| Crystal | Symmetry | Functional | Remark | E_f [eV per atom] |
|---|---|---|---|---|
| YAl4N5 | C2/m | LDA | doubtful: it includes the strain energy of another functional's geometry | -1.56 |
| Ba3Ge2 | No. 96 | PET-MAD-S 1.6 (machine-learned potential) | - | -0.69 |
| In3GaAlSb5 | No. 160 | PBE | doubtful: it includes the strain energy of another functional's geometry | -0.12 |
| In3GaSb4 | No. 8 | PBE | - | -0.12 |